Sc₅SbBi₄ in I4/m was studied in MACE-MPA-0 (machine-learned potential), where its elastic stiffness c44 equals 25.85 GPa, its ν_VRH equals 0.259, its longitudinal sound velocity vl (polycrystalline) equals 3.848 km s⁻¹, its transverse elastic wave velocity in the polycrystal equals 2.194 km s⁻¹ and its Debye temperature derived from elastic moduli equals 242.2 K.
HfSn₅N₈ in R-3m was studied in PET-OMat-S (machine-learned potential), where its elastic stiffness c44 equals 86.12 GPa, its ν_VRH equals 0.250, its longitudinal sound velocity vl (polycrystalline) equals 6.130 km s⁻¹, its transverse elastic wave velocity in the polycrystal equals 3.538 km s⁻¹ and its Debye temperature derived from elastic moduli equals 489.7 K.
Within MACE-MPA-0 (machine-learned potential), Mo₇Co₆ in R-3m is found to have an elastic stiffness c44 of 83.05 GPa, a ν_VRH of 0.316, a longitudinal sound velocity vl (polycrystalline) of 5.936 km s⁻¹, a transverse elastic wave velocity in the polycrystal of 3.080 km s⁻¹ and a Debye temperature derived from elastic moduli of 436.0 K.
Within MACE-MPA-0 (machine-learned potential), Cd4SnS5 in I4/mmm is found to have an elastic stiffness c44 of 23.96 GPa, a ν_VRH of 0.318, a longitudinal sound velocity vl (polycrystalline) of 4.219 km s⁻¹, a transverse elastic wave velocity in the polycrystal of 2.178 km s⁻¹ and a Debye temperature derived from elastic moduli of 260.6 K.
Within HSE06, Hf₂CoAl₃ in P6₃/mmc (remark: doubtful) is found to have an elastic stiffness c44 of 99.19 GPa, a ν_VRH of 0.183, a longitudinal sound velocity vl (polycrystalline) of 5.573 km s⁻¹, a transverse elastic wave velocity in the polycrystal of 3.471 km s⁻¹ and a Debye temperature derived from elastic moduli of 446.5 K.
Within PET-OMat-S (machine-learned potential), Ag₂Cu₄Ni₃Sn₃ in P3m1 is found to have an elastic stiffness c44 of 16.95 GPa, a ν_VRH of 0.415, a longitudinal sound velocity vl (polycrystalline) of 3.936 km s⁻¹, a transverse elastic wave velocity in the polycrystal of 1.503 km s⁻¹ and a Debye temperature derived from elastic moduli of 206.2 K.
Within SevenNet-l3i5 (machine-learned potential), Ti₃Co₄ in I4/mmm (remark: doubtful: it relaxed to a cell whose proportions differ from the given one's by over 8%) is found to have an elastic stiffness c44 of 78.31 GPa, a ν_VRH of 0.373, a longitudinal sound velocity vl (polycrystalline) of 6.633 km s⁻¹, a transverse elastic wave velocity in the polycrystal of 2.984 km s⁻¹ and a Debye temperature derived from elastic moduli of 427.7 K.
Pt₅CdSi in P4/mmm was studied in PET-OMat-S (machine-learned potential), where its elastic stiffness c44 equals 52.24 GPa, its ν_VRH equals 0.371, its longitudinal sound velocity vl (polycrystalline) equals 3.958 km s⁻¹, its transverse elastic wave velocity in the polycrystal equals 1.790 km s⁻¹ and its Debye temperature derived from elastic moduli equals 237.2 K.
Ta₅Cr in P-3m1 was studied in MACE-MPA-0 (machine-learned potential), where its elastic stiffness c44 equals 57.74 GPa, its ν_VRH equals 0.391, its longitudinal sound velocity vl (polycrystalline) equals 4.197 km s⁻¹, its transverse elastic wave velocity in the polycrystal equals 1.777 km s⁻¹ and its Debye temperature derived from elastic moduli equals 232.6 K.
Within r2SCAN, TiP in Fm-3m is found to have an elastic stiffness c44 of 64.42 GPa, a ν_VRH of 0.242, a longitudinal sound velocity vl (polycrystalline) of 7.870 km s⁻¹, a transverse elastic wave velocity in the polycrystal of 4.590 km s⁻¹ and a Debye temperature derived from elastic moduli of 608.3 K.
Within MACE-MPA-0 (machine-learned potential), MoCu₂ in I4/mmm is found to have an elastic stiffness c44 of 104.0 GPa, a ν_VRH of 0.383, a longitudinal sound velocity vl (polycrystalline) of 4.941 km s⁻¹, a transverse elastic wave velocity in the polycrystal of 2.150 km s⁻¹ and a Debye temperature derived from elastic moduli of 305.0 K.
Within PET-MAD-S 1.6 (machine-learned potential), AgCd₆Sn in P4/mmm is found to have an elastic stiffness c44 of 3.32 GPa and a ν_VRH of 0.432.
Within PET-MAD-S 1.6 (machine-learned potential), ScTiPbN in P-3m1 is found to have an elastic stiffness c44 of 63.99 GPa, a ν_VRH of 0.245, a longitudinal sound velocity vl (polycrystalline) of 5.060 km s⁻¹, a transverse elastic wave velocity in the polycrystal of 2.941 km s⁻¹ and a Debye temperature derived from elastic moduli of 383.6 K.
ZnCdTe2 in P-4m2 was studied in MACE-MPA-0 (machine-learned potential), where its elastic stiffness c44 equals 21.57 GPa, its ν_VRH equals 0.328, its longitudinal sound velocity vl (polycrystalline) equals 3.334 km s⁻¹, its transverse elastic wave velocity in the polycrystal equals 1.688 km s⁻¹ and its Debye temperature derived from elastic moduli equals 175.4 K.
AuCu₅ in P-62m was studied in PET-MAD-S 1.6 (machine-learned potential), where its elastic stiffness c44 equals 39.04 GPa, its ν_VRH equals 0.356, its longitudinal sound velocity vl (polycrystalline) equals 4.160 km s⁻¹, its transverse elastic wave velocity in the polycrystal equals 1.966 km s⁻¹ and its Debye temperature derived from elastic moduli equals 283.1 K.
Within PET-MAD-S 1.6 (machine-learned potential), Sr₅PbSe₆ in P-31m (keeping the Sr₅PbTe₆ lattice) is found to have an elastic stiffness c44 of 10.95 GPa, a ν_VRH of 0.143, a longitudinal sound velocity vl (polycrystalline) of 3.053 km s⁻¹, a transverse elastic wave velocity in the polycrystal of 1.970 km s⁻¹ and a Debye temperature derived from elastic moduli of 192.5 K.
Within MACE-MPA-0 (machine-learned potential), HfZr3Zn8 in P3m1 is found to have an elastic stiffness c44 of 50.41 GPa, a ν_VRH of 0.275, a longitudinal sound velocity vl (polycrystalline) of 4.438 km s⁻¹, a transverse elastic wave velocity in the polycrystal of 2.472 km s⁻¹ and a Debye temperature derived from elastic moduli of 320.4 K.
RuFeO3 in R3c was studied in CHGNet 0.3.0 (machine-learned potential) (remark: doubtful: it relaxed to a cell whose proportions differ from the given one's by over 8%), where its elastic stiffness c44 equals 32.42 GPa, its ν_VRH equals 0.413, its longitudinal sound velocity vl (polycrystalline) equals 5.437 km s⁻¹, its transverse elastic wave velocity in the polycrystal equals 2.092 km s⁻¹ and its Debye temperature derived from elastic moduli equals 319.6 K.
Within PET-OMAD-S (machine-learned potential), ZnRhSi2 in P4/nmm is found to have an elastic stiffness c44 of 24.67 GPa, a ν_VRH of 0.425, a longitudinal sound velocity vl (polycrystalline) of 5.090 km s⁻¹, a transverse elastic wave velocity in the polycrystal of 1.837 km s⁻¹ and a Debye temperature derived from elastic moduli of 256.0 K.
BaSrAg₂P₂ in P-3m1 was studied in LDA, where its elastic stiffness c44 equals 40.54 GPa, its ν_VRH equals 0.243, its longitudinal sound velocity vl (polycrystalline) equals 4.637 km s⁻¹, its transverse elastic wave velocity in the polycrystal equals 2.700 km s⁻¹ and its Debye temperature derived from elastic moduli equals 313.1 K.
MgMnIrPt in F-43m was studied in HSE06 (remark: not the ground state), where its elastic stiffness c44 equals 108.8 GPa, its highest spin magnetic moment among all atomic sites equals 4.262 μB, its ν_VRH equals 0.299, its longitudinal sound velocity vl (polycrystalline) equals 4.491 km s⁻¹, its transverse elastic wave velocity in the polycrystal equals 2.403 km s⁻¹ and its Debye temperature derived from elastic moduli equals 325.0 K.
Within rev-vdW-DF2, Sb₂SSe₂ in P-3m1 is found to have an elastic stiffness c44 of 9.47 GPa and a ν_VRH of 0.294.
Ba2CoNi3P8 in P-4m2 was studied in SevenNet-l3i5 (machine-learned potential), where its elastic stiffness c44 equals 38.17 GPa, its ν_VRH equals 0.340, its longitudinal sound velocity vl (polycrystalline) equals 5.204 km s⁻¹, its transverse elastic wave velocity in the polycrystal equals 2.562 km s⁻¹ and its Debye temperature derived from elastic moduli equals 328.5 K.
Within MACE-MPA-0 (machine-learned potential), CaLa₂RhO₆ in R-3 is found to have an elastic stiffness c44 of 32.49 GPa, a ν_VRH of 0.339, a longitudinal sound velocity vl (polycrystalline) of 5.034 km s⁻¹, a transverse elastic wave velocity in the polycrystal of 2.486 km s⁻¹ and a Debye temperature derived from elastic moduli of 344.8 K.
Within SevenNet-0 (machine-learned potential), Ca2TaPt4Si3 in P-4m2 is found to have an elastic stiffness c44 of 31.52 GPa, a ν_VRH of 0.411, a longitudinal sound velocity vl (polycrystalline) of 4.269 km s⁻¹, a transverse elastic wave velocity in the polycrystal of 1.657 km s⁻¹ and a Debye temperature derived from elastic moduli of 212.9 K.
KNaBa2Br6 in R3 was studied in PET-OMAD-S (machine-learned potential), where its elastic stiffness c44 equals 5.09 GPa, its ν_VRH equals 0.365, its longitudinal sound velocity vl (polycrystalline) equals 2.330 km s⁻¹, its transverse elastic wave velocity in the polycrystal equals 1.073 km s⁻¹ and its Debye temperature derived from elastic moduli equals 106.9 K.
RuCo2NiAl4 in P4/mmm was studied in SevenNet-0 (machine-learned potential), where its elastic stiffness c44 equals 79.31 GPa, its ν_VRH equals 0.369, its longitudinal sound velocity vl (polycrystalline) equals 6.344 km s⁻¹, its transverse elastic wave velocity in the polycrystal equals 2.889 km s⁻¹ and its Debye temperature derived from elastic moduli equals 420.2 K.
Within PET-OMat-S (machine-learned potential), Co₄FeVS₈ in R3m is found to have an elastic stiffness c44 of 54.03 GPa, a ν_VRH of 0.270, a longitudinal sound velocity vl (polycrystalline) of 6.040 km s⁻¹, a transverse elastic wave velocity in the polycrystal of 3.393 km s⁻¹ and a Debye temperature derived from elastic moduli of 457.8 K.
Within vdW-DF3-opt2, SrAuP in P6₃/mmc is found to have an elastic stiffness c44 of 33.77 GPa, a ν_VRH of 0.253, a longitudinal sound velocity vl (polycrystalline) of 4.033 km s⁻¹, a transverse elastic wave velocity in the polycrystal of 2.321 km s⁻¹ and a Debye temperature derived from elastic moduli of 270.2 K.
Ta2MoO6 in P-31m was studied in MACE-MPA-0 (machine-learned potential), where its elastic stiffness c44 equals 72.64 GPa, its ν_VRH equals 0.354, its longitudinal sound velocity vl (polycrystalline) equals 5.428 km s⁻¹, its transverse elastic wave velocity in the polycrystal equals 2.580 km s⁻¹ and its Debye temperature derived from elastic moduli equals 374.7 K.
ZrTa₆Nb₂ in P-3m1 was studied in PET-OMat-S (machine-learned potential), where its elastic stiffness c44 equals 31.75 GPa, its ν_VRH equals 0.416, its longitudinal sound velocity vl (polycrystalline) equals 3.835 km s⁻¹, its transverse elastic wave velocity in the polycrystal equals 1.454 km s⁻¹ and its Debye temperature derived from elastic moduli equals 184.8 K.
TlInMnSnI₆ in R3 was studied in PET-OMat-S (machine-learned potential), where its elastic stiffness c44 equals 7.23 GPa, its ν_VRH equals 0.346, its longitudinal sound velocity vl (polycrystalline) equals 2.224 km s⁻¹, its transverse elastic wave velocity in the polycrystal equals 1.079 km s⁻¹ and its Debye temperature derived from elastic moduli equals 104.1 K.